Computed values

(401)-oriented Sc$_{5}$HfN$_{4}$ surface [C2/m] by DFT-r2SCAN => E$_{surf}$ 1.81 J/m²
(0001)-oriented Y$_{4}$Ir$_{3}$TaO$_{14}$ surface [R$\bar{3}$m] by DFT-r2SCAN => E$_{surf}$ 1.31 J/m²
chrysoberyl (beryllium aluminum oxide), (100) surface plane by DFT-r2SCAN => E$_{surf}$ 2.20 J/m²
(10$\bar{1}$0)-oriented Sr$_{8}$Ti$_{7}$SiO$_{24}$ surface [R$\bar{3}$] by DFT-r2SCAN (remark: may be polar) => E$_{surf}$ 1.42 J/m²
(21$\bar{3}$0)-oriented HfCo$_{2}$ surface [P6$_{3}$/mmc] by DFT-r2SCAN => E$_{surf}$ 2.46 J/m²
(011)-oriented LiGdH$_{2}$O surface [Pnma] by DFT-r2SCAN => E$_{surf}$ 0.86 J/m²
Pt7IrO15F [R3], (0001) surface by DFT-r2SCAN => E$_{surf}$ 1.52 J/m²
(3$\bar{2}$$\bar{1}$2)-oriented Y$_{3}$Pt$_{4}$ surface [R$\bar{3}$] by DFT-r2SCAN => E$_{surf}$ 1.35 J/m²
(100)-oriented La$_{8}$Ta$_{7}$PO$_{32}$ surface [P1] by DFT-r2SCAN => E$_{surf}$ 0.83 J/m²
(001)-oriented ZnFeCr$_{4}$O$_{8}$ surface [F$\bar{4}$3m] by DFT-r2SCAN => E$_{surf}$ 1.65 J/m²
(010)-oriented Mg$_{7}$MoInSn$_{7}$Sb$_{16}$ surface [P1] by r²SCAN+rVV10 => E$_{surf}$ 0.57 J/m²
(331)-oriented Ti$_{2}$MoSi surface [F$\bar{4}$3m] by DFT-r2SCAN => E$_{surf}$ 1.96 J/m²
(111)-oriented LiRuAl$_{2}$ surface [Fm$\bar{3}$m] by DFT-r2SCAN => E$_{surf}$ 1.37 J/m²
(10$\bar{1}$2)-oriented NaAlSi surface [P6$_{3}$/mmc] by DFT-r2SCAN (remark: perhaps lowered by a distortion) => E$_{surf}$ 0.46 J/m²
(11$\bar{2}$0)-oriented AgMg$_{2}$InO$_{4}$ surface [P$\bar{3}$m1] by DFT-r2SCAN => E$_{surf}$ 1.30 J/m²
(10$\bar{1}$4)-oriented CaAu$_{3}$Cd$_{2}$ surface [P6$_{3}$/mmc] by DFT-r2SCAN (remark: perhaps lowered by a distortion) => E$_{surf}$ 0.78 J/m²
NaZr2Nb2Ge2O [P4/nmm], (001) surface by DFT-r2SCAN => E$_{surf}$ 0.52 J/m²
Ru4ZnAl2Sn [P4/mmm], (111) surface by r²SCAN+rVV10 => E$_{surf}$ 2.41 J/m²
(101)-oriented MnB$_{13}$C surface [Ima2] by DFT-r2SCAN => E$_{surf}$ 2.38 J/m²
Ac3Se4 [I-43d], (611) surface by DFT-r2SCAN => E$_{surf}$ 0.67 J/m²
(110)-oriented BeGeAs$_{2}$ surface [Pna2$_{1}$] by DFT-r2SCAN (remark: may be polar) => E$_{surf}$ 0.85 J/m²
(100)-oriented FeGa surface [Pnma] by DFT-r2SCAN => E$_{surf}$ 1.16 J/m²
(100)-oriented Nb$_{3}$S$_{5}$ surface [P4$_{2}$/n] by DFT-r2SCAN => E$_{surf}$ 0.42 J/m²
Ir5Si4 [P21/m], (110) surface by DFT-r2SCAN => E$_{surf}$ 2.01 J/m²
(3$\bar{1}$1)-oriented In$_{14}$AlSb$_{3}$As$_{12}$ surface [P1] by DFT-r2SCAN => E$_{surf}$ 0.55 J/m²
(01$\bar{1}$)-oriented Cs$_{3}$TiS$_{3}$ surface [P$\bar{1}$] by DFT-r2SCAN => E$_{surf}$ 0.19 J/m²
(013)-oriented B$_{2}$SO$_{6}$ surface [Ibam] by r²SCAN+rVV10 => E$_{surf}$ 0.29 J/m²
(30$\bar{1}$)-oriented silver tantalate surface [C2/c] by DFT-r2SCAN => E$_{surf}$ 0.82 J/m²
(21$\bar{3}$0)-oriented Rb$_{2}$Na surface [P6$_{3}$/mmc] by r²SCAN+rVV10 => E$_{surf}$ 0.10 J/m²
(311)-oriented PtTlSb surface [F$\bar{4}$3m] by r²SCAN+rVV10 => E$_{surf}$ 0.59 J/m²
FeCoAs [F-43m], (111) surface by DFT-r2SCAN => E$_{surf}$ 1.56 J/m²
RhPt5 [P-3m1], (10-12) surface by DFT-r2SCAN (remark: perhaps lowered by a distortion) => E$_{surf}$ 1.85 J/m²